Al₅InTe₃Se₃, two-dimensional structure | LDA (remark: doubtful) | electron affinity χ 4.30 eV
trigonal Al₂NP(112̄0) surface [P3m1], 5.2 Å film | PBE | electron affinity χ 3.92 eV
fluorite cadmium fluoride(110) surface, 7.5 Å film | LDA | electron affinity χ 4.79 eV [observed: CdF2 (fluorite, Fm-3m): electron affinity 4 eV (single crystal, photoemission yield)]
hexagonal cesium magnesium chloride(101̄0) surface [P6₃/mmc], 6.2 Å film | PBE0@PBE | electron affinity χ 0.56 eV
orthorhombic ordered InTe₀.₅Se₀.₅ [Pmn2₁], two-dimensional structure, 2 layers | r²SCAN+D3(BJ) | electron affinity χ 4.21 eV
hexagonal ordered Mg₀.₅Zn₀.₅Se(101̄0) surface [P6₃mc], 3.6 Å film | PBE | electron affinity χ 3.53 eV
monoclinic GeSi₂(001) surface [C2/c], 6.5 Å film, hydrogen-capped | PBE | electron affinity χ 3.58 eV
SnHfPtSe6, sheet | PBEsol | electron affinity χ 4.83 eV
monoclinic ordered ZnS₀.₇₅Se₀.₂₅(010) surface [Cm], 5.9 Å film | PBE | electron affinity χ 3.67 eV
rhombohedral PbSnSSe(112̄0) surface [R3m], 8.5 Å film | r²SCAN | electron affinity χ 3.43 eV
tetragonal perovskite strontium hafnate(100) surface, 11.6 Å film | PBE | electron affinity χ 2.17 eV
MoSSe [P-3m1], sheet, 3 layers | PBE0@PBE (remark: doubtful) | electron affinity χ 4.01 eV
HfO2 [P42/nmc], (100) surface, 7.1 Å film | HSE06@PBE | electron affinity χ 1.39 eV [observed: HfO2 (phase not stated): electron affinity 2.7 eV]
orthorhombic TiGeO₄(010) surface [Cmmm], 6.4 Å film | PBE+U | electron affinity χ 5.51 eV
trigonal CdZnNF(112̄0) surface [P3m1], 5.1 Å film | PBEsol | electron affinity χ 4.80 eV
wolframite nickel tungstate(001) surface, 9.8 Å film | HSE06 | electron affinity χ 4.80 eV